Within PBEsol, Ba2CaOsO6 (Fm-3m) (+2.25% (111) biaxial strain, out-of-plane dimension fixed) is found to have a magnetization M of 0.2 μB/atom.
La2MnAlO6 (P4/mmm) (under 2.5 GPa) was studied in PBEsol (remark: doubtful), where its magnetization M equals 0.3 μB/atom.
cadmium iron oxide (CdFe2O4) (I4_1/amd) (+2% (001) biaxial strain, out-of-plane dimension fixed) was studied in PBE, where its magnetization M equals 0.0 μB/atom.
CdCo2GeO5 (P4/nmm) was studied in PBE+U, where its magnetization M equals 0.0 μB/atom.
Ag2VAlO4 (Imma) was studied in PBE+U, where its magnetization M equals 0.0 μB/atom.
Within HSE06, BiFe2AlO6 (R3) (sheared by +3.6% between the [1-100] and [0001] axes) is found to have a magnetization M of 0.0 μB/atom.
Within PBE+U, CaNi3Ti4O12 (Im-3) is found to have a magnetization M of 0.3 μB/atom.
K2SrNiN6O12 (Fm-3) was studied in B3LYP, where its magnetization M equals 0.1 μB/atom.
MnFePtNi5 (P4/mmm) ((100) in-plane biaxial strain of -1.5%) was studied in PBEsol, where its magnetization M equals 1.2 μB/atom.
WVS4 (P-6m2) was studied in HSE06, where its magnetization M equals 0.2 μB/atom.
Within PBEsol, MnTe (Cmc21) (+1.5% uniaxial strain along [010], other dimensions held) is found to have a magnetization M of 0.0 μB/atom.
Within r²SCAN, MoFe2Al (I4/mmm) (-4.5% biaxial strain in the (001) plane) is found to have a magnetization M of 0.0 μB/atom.